Calculated properties

When cubic Cs (111) on hexagonal SrAgP (0001) is calculated with r2SCAN+rVV10 with HSE06 band edges (remark: this method failed a lab check: a barrier's change between two metals on one substrate), the Schottky barrier height for electrons is 0.809 eV and the Schottky barrier height for holes is 0.134 eV.

When P42/nmc HfO2(001) on F-43m GaP(100) is calculated with r2SCAN+rVV10 with HSE06 band edges, the valence band offset E_v(HfO₂) − E_v(GaP) is -3.58 eV and the conduction band offset E_c(HfO₂) − E_c(GaP) is 0.511 eV.

We ran r2SCAN+rVV10 with HSE06 band edges on cubic Ag (100) on tetragonal AgInSe₂ (110) (remark: this method failed a lab check: a barrier's change between two metals on one substrate) and found that its Schottky barrier height for electrons is -0.195 eV and its Schottky barrier height for holes is 1.08 eV.

We ran r2SCAN+rVV10 on Ba (110) on a Sc₂O₃ (110) (bixbyite type) substrate (remark: this method failed a lab check: a work of adhesion's change between two substrates) and found that its W_sep is 0.950 J/m^2, its work of adhesion (lesser of the work of separation and twice the metal surface energy) is 0.798 J/m^2 and its equilibrium wetting angle θ_eq is 0 °.